## Mg₂NiO₄ (magnesium nickel oxide) [Imma, #74]
r²SCAN+U shifted to the HSE06 gap results
n(0): 2.27
ε_inf: 5.17
optical constant n at 589 nm: 2.49
birefringence Δn at long wavelengths: 0.235
optical birefringence at 589 nm: 0.312
direct-transition absorption onset at α = 1 × 10⁴ cm⁻¹: 2.56 eV

## Sr₂Sn intermetallic [Pnma, #62]
r²SCAN shifted to the HSE06 gap results
n(0): 3.70
ε_inf: 13.7
optical constant n at 589 nm: 4.05
birefringence Δn at long wavelengths: 0.060
optical birefringence at 589 nm: 0.834
direct-transition absorption onset at α = 1 × 10⁴ cm⁻¹: 0.82 eV

## CaPbMn₂F₈ (calcium lead manganese fluoride) [Cmmm, #65]
r²SCAN+U shifted to the HSE06 gap results
n(0): 1.56
ε_inf: 2.43
optical constant n at 589 nm: 1.58
birefringence Δn at long wavelengths: 0.024
optical birefringence at 589 nm: 0.024
Abbe coefficient: 46

## Pb₅S₂Br₆ [C2/m, #12]
r²SCAN shifted to the HSE06 gap + spin-orbit coupling results
n(0): 2.52
ε_inf: 6.35
optical constant n at 589 nm: 2.78
birefringence Δn at long wavelengths: 0.089
optical birefringence at 589 nm: 0.113
direct-transition absorption onset at α = 1 × 10⁴ cm⁻¹: 2.43 eV

## SrGa₂O₄ (strontium gallium oxide) [Ama2, #40]
r²SCAN shifted to the HSE06 gap results
n(0): 1.73
ε_inf: 3.00
optical constant n at 589 nm: 1.76
birefringence Δn at long wavelengths: 0.037
optical birefringence at 589 nm: 0.038
Abbe coefficient: 41

## SrCPH₆I₃ [Pm, #6]
r²SCAN shifted to the HSE06 gap results
n(0): 1.80
ε_inf: 3.24
optical constant n at 589 nm: 1.85
birefringence Δn at long wavelengths: 0.033
optical birefringence at 589 nm: 0.037
Abbe coefficient: 24

## KAgAuBr₆ (potassium silver gold bromide) [P1, #1]
r²SCAN+rVV10 shifted to the HSE06 gap results
n(0): 2.41
ε_inf: 5.79
optical constant n at 589 nm: 2.35
birefringence Δn at long wavelengths: 1.013
optical birefringence at 589 nm: 1.111
direct-transition absorption onset at α = 1 × 10⁴ cm⁻¹: 1.48 eV

## C₁₂H₁₂BrP [C2/m, #12]
r²SCAN+rVV10 shifted to the HSE06 gap results
n(0): 1.82
ε_inf: 3.32
optical constant n at 589 nm: 1.88
birefringence Δn at long wavelengths: 0.215
optical birefringence at 589 nm: 0.242
Abbe coefficient: 20

## RbAgPaTe3 [P21/m]
r²SCAN+rVV10 shifted to the HSE06 gap results
n(0): 2.57
ε_inf: 6.62
optical constant n at 589 nm: 2.84
birefringence Δn at long wavelengths: 0.231
optical birefringence at 589 nm: 0.369
direct-transition absorption onset at α = 1 × 10⁴ cm⁻¹: 1.51 eV

## Hf(SO₄)₂·4H₂O [Fddd, #70]
r²SCAN+rVV10 shifted to the HSE06 gap results
n(0): 1.65
ε_inf: 2.71
optical constant n at 589 nm: 1.66
birefringence Δn at long wavelengths: 0.041
optical birefringence at 589 nm: 0.042
Abbe coefficient: 73

## Na2Ca2OsO6 [C2/m]
r²SCAN shifted to the HSE06 gap results
n(0): 2.09
ε_inf: 4.37
optical constant n at 589 nm: 1.76
birefringence Δn at long wavelengths: 0.386
optical birefringence at 589 nm: 0.834
direct-transition absorption onset at α = 1 × 10⁴ cm⁻¹: 1.63 eV

## KFeS₂ (potassium iron sulfide) [C2/c, #15]
r²SCAN shifted to the HSE06 gap results
n(0): 2.24
ε_inf: 5.03
optical constant n at 589 nm: 2.47
birefringence Δn at long wavelengths: 0.296
optical birefringence at 589 nm: 0.402
direct-transition absorption onset at α = 1 × 10⁴ cm⁻¹: 2.63 eV